First-principles data

Within r2SCAN meta-GGA, L12 CuAu3 is found to have a mean Fermi velocity of 9.680 10⁵ m/s.
Within DFT-LDA, L11 NiCu is found to have a mean Fermi velocity of 3.564 10⁵ m/s and a largest spin moment on one atom of 0.000 μB.
Within DFT (PBE), trigonal AgGaO2 in #156 is found to have a mean Fermi velocity of 1.338 10⁵ m/s.
α-Co in #194 was studied in r2SCAN meta-GGA (remark: doubtful), where its mean Fermi velocity equals 3.685 10⁵ m/s.
Within DFT-LDA, tetragonal CuPt in #123 is found to have a mean Fermi velocity of 4.037 10⁵ m/s.
trigonal PtTe2 in #164 was studied in AM05 (remark: doubtful), where its mean Fermi velocity equals 5.433 10⁵ m/s.
cubic GdTl3 in #221 was studied in DFT (PBE), where its mean Fermi velocity equals 4.545 10⁵ m/s and its largest spin moment on one atom equals 6.767 μB.
Heusler Co2FeGe in #225 was studied in DFT (PBEsol), where its mean Fermi velocity equals 2.504 10⁵ m/s and its largest spin moment on one atom equals 2.749 μB.
trigonal RuAl2 in #164 was studied in DFT (PBEsol) (remark: doubtful), where its mean Fermi velocity equals 5.020 10⁵ m/s.
YSn3 in Pm-3m was studied in DFT-LDA, where its mean Fermi velocity equals 7.259 10⁵ m/s.
IrPd in P4/mmm was studied in DFT (PBEsol) (remark: doubtful), where its mean Fermi velocity equals 3.878 10⁵ m/s.
hexagonal BaPtSb in #187 was studied in DFT (PBE) (remark: doubtful), where its mean Fermi velocity equals 4.507 10⁵ m/s.
Within LDA (VWN), 1T-PtSSe is found to have a mean Fermi velocity of 4.128 10⁵ m/s.
Within PBE+rVV10L, CrB-type CaSi in Cmcm (remark: doubtful) is found to have a mean Fermi velocity of 3.484 10⁵ m/s.
hexagonal ZrMoP2 in #187 was studied in DFT (PBEsol), where its mean Fermi velocity equals 2.714 10⁵ m/s.
orthorhombic TaVP2 in #44 was studied in DFT (PBE), where its mean Fermi velocity equals 2.573 10⁵ m/s.